1. Sr4SnO6 [R-3c], (11-20) surface, ending in 2 Sr over 2 O: r²SCAN filled surface-state level above Ev 0.15 eV, unoccupied surface-state depth (Ec − Ess) 0.41 eV, mean of the two principal surface stresses (tension positive) 0.2 N/m
2. SrLaMgTaO₆ [Pc], point defect V_Sr: HSE (2+/+) defect level above the top of the valence band 1.04 eV, (2+/+) defect level below the bottom of the conduction band 4.76 eV, (-/2-) defect level above the top of the valence band 1.13 eV, (-/2-) defect level below the bottom of the conduction band 4.67 eV
3. rhombohedral CoZrF6 [R-3], neutral Co vacancy, Co-rich: r²SCAN+U ΔEf 5.88 eV
4. strontium copper oxide SrCu₂O₄ [I4₁/a], point defect Hᵢ, in equilibrium with the host's decomposition products: r²SCAN with HSE06 band edges formation energy at the VBM for charge state +1 -0.79 eV, formation energy at the VBM for charge state 0 0.89 eV, formation energy at the VBM for charge state -1 3.71 eV
5. MoO3 [Pna21], Cl on O's site, site 4a at 0.2 0.29 0.46: HSE (remark: further charges may be stable) (+/0) defect level above the top of the valence band 2.57 eV, (+/0) defect level below the bottom of the conduction band 0.51 eV
6. AgAl₃As₂Se₂ [P4̄m2], point defect V_Se, in the growth environment that most promotes this defect: r²SCAN with HSE06 band edges formation energy at the VBM for charge state +2 1.52 eV, formation energy at the VBM for charge state 0 1.80 eV, formation energy at the VBM for charge state -1 2.98 eV, formation energy at the VBM for charge state -2 4.81 eV
7. hafnon (hafnium orthosilicate), V_Hf-P_Si associate: HSE (remark: P_Si–v_Hf(-5) may not be converged; P_Si–v_Hf can rearrange into a lower defect) (3-/5-) defect level above the top of the valence band 6.55 eV, (3-/5-) defect level below the bottom of the conduction band 0.69 eV
8. Ba4Ge3S9Cl2 [P63], (10-10) surface, ending in S (out of BaS) over half a plane of Cl, Ba (out of BaS) and S: r²SCAN+rVV10 surface energy σ 0.41 J/m²
9. rubidium samarium oxide RbSmO₂ [R3̄m], point defect Rb_Sm: DD-RSH-CAM (remark: further charges may be stable; 4f levels left out) (-/2-) defect level above the top of the valence band 2.62 eV, (-/2-) defect level below the bottom of the conduction band 3.90 eV
10. nickel platinum fluoride NiPtF₂ [R3̄m], (011̄11) slab, top layer F, then Ni: r²SCAN+rVV10 E_vac − EF 5.15 eV
11. sodium iron oxide Na₄Fe₂O₅ [P2₁/c], (102̄) slab, top layer O, then Na₂FeO: r²SCAN+U filled surface-state level above Ev 0.11 eV, unoccupied surface-state depth (Ec − Ess) 0.73 eV, mean of the two principal surface stresses (tension positive) -0.1 N/m
12. intermetallic Ca₂LaAg₂Al₇(101̄1) surface [R3̄m], top layer a half-occupied layer of La, then Al: r²SCAN outward relaxation of surface La atoms relative to the slab center -0.30 angstrom
13. MnTiS4 [P2/m], (001) surface, ending in 2 S over MnTi: r²SCAN+rVV10 cleavage energy per unit area 20.2 meV Å⁻², mean of the two principal surface stresses (tension positive) 0.0 N/m
14. K2ReOCl5 [Pnma], (001) surface, ending in Cl over O, Cl and Cl, from the bulk band edges: HSE electron affinity χ 4.16 eV
15. barium yttrium silver selenide BaYAgSe₃ [Cmcm], point defect V_Ba, in the growth environment that most promotes this defect: r²SCAN+rVV10 with HSE06 band edges (remark: further charges may be stable) formation energy with the Fermi level at midgap 0.12 eV
16. calcium rhodium silicide CaRh₂Si₂ [I4/mmm], neutral point defect V_Ca, Ca-rich: r²SCAN ΔEf 3.57 eV
17. PdSe (palladium monoselenide) [P4₂/mbc], point defect I_Se, 16i site at (0.11, 0.82, 0.22), under the growth conditions most favorable for the defect: r²SCAN with HSE06 band edges (remark: further charges may be stable) formation energy at the VBM for charge state +1 0.59 eV, formation energy at the VBM for charge state 0 1.49 eV
18. indium chromium fluoride In₃CrF₆ [R3̄], (123̄2) slab, top layer In, then F (out of InF₂), F, InF (out of InF₂), 2 F and F, from the bulk band edges: HSE electron affinity χ 3.11 eV
19. orthorhombic MgSiN2 [Pna21], interstitial Si, in the growth that favours it most: r²SCAN with HSE06 band edges formation energy at the VBM for charge state -2 16.75 eV
20. Ba₃Si₂As₄(111̄) surface [C2/c], top layer Ba, then As: r²SCAN+rVV10 surface energy σ 0.71 J/m²
21. zincblende gallium(III) arsenide [F4̄3m], Te_As-O_As associate: r²SCAN (remark: the host may rearrange around O_As–Te_As(0)) (2+/0) defect level above the top of the valence band 0.24 eV
22. barium titanium selenide Ba₂TiSe₄ [P2₁/m], (001) slab, top layer Ba, then Se, from the bulk band edges: r²SCAN+rVV10 ionization potential (IP) 4.40 eV
23. molybdenum selenide Mo₉Se₁₁ [P6₃/m], dilute Si impurity: r²SCAN (remark: it replaces Se; with a chemical potential of -1.12 eV for the replaced atom) solution energy relative to the elemental solute 0.91 eV
24. alpha-trilithium borate, point defect Bᵢ: r²SCAN with HSE06 band edges number of unpaired electrons (q = +3) 0.00, number of unpaired electrons (q = +2) 1, number of unpaired electrons (q = +1) 0.00, number of unpaired electrons (q = 0) 1, number of unpaired electrons (q = -1) 0.00, number of unpaired electrons (q = -2) 1